DFT results

monoclinic cesium potassium tin sulfide CsKSnS3 (space group C2/m, monoclinic), (11-1)-oriented surface by r²SCAN => surface energy γ 0.14 J m⁻²
Ag8Hg3Ge4WO16 (space group P1), (10-1) surface by r²SCAN (remark: perhaps lowered by a distortion) => surface energy γ 0.17 J m⁻²
LaEuMg4 (space group F-43m) by r2SCAN+rVV10 => maximum magnetic moment on an individual atom 6.98 μB, magnetization 0.00 T, magnitude of the spin polarization at the Fermi level 0.00 %, energy change from FM to the most stable non-FM ordering -15 meV per magnetic atom
tetragonal Ag2BeSiTe4 (space group I-4, tetragonal) by r²SCAN => electronic contribution to the dielectric constant from r2SCAN 9.01
monoclinic lanthanum phosphide LaP5 (space group P21/m, monoclinic) by derived from HSE06, and from the study of doping limits (r2SCAN, against HSE06's band edges) => Fermi energy range ΔEF between the two doping limits 2.05 eV
AgGa2AsSe2 (space group I-4m2) by r²SCAN => electronic contribution to the dielectric constant from r2SCAN 9.51
monoclinic AgAlSeS (space group Cc, monoclinic), (010)-oriented surface by r2SCAN+rVV10 => E_vac − E_VBM 6.07 eV
hexagonal V64Al31C32Sb (space group P-6m2, hexagonal) by r²SCAN => E_f -0.58 eV atom⁻¹
AgPd3O4 (space group Pm-3n) by r²SCAN => maximum magnetic moment on an individual atom 0.17 μB, magnetization 0.05 T, magnitude of the spin polarization at the Fermi level 36 %, energy change from FM to the most stable non-FM ordering 8 meV per magnetic atom
tetragonal praseodymium cobalt arsenide PrCo2As2 (space group I4/mmm, tetragonal), (103)-oriented surface by r²SCAN => surface energy γ 0.86 J m⁻²
hexagonal samarium manganese phosphide Sm2Mn12P7 (space group P-6, hexagonal) by r²SCAN => lowest E_f (antisite pair) 2.48 eV
monoclinic Ta-Nb-Mo compound Ta2Nb5Mo4 (space group C2/m, monoclinic), (112)-oriented surface by the study of adsorption in HSE06+D4 (starting from r2SCAN's structures) => ΔE_ads of H (HSE06-D4) -1.21 eV, ΔE_ads of Cl (HSE06-D4) -2.75 eV, ΔE_H* − ΔE_Cl* at the HSE06-D4 level 1.54 eV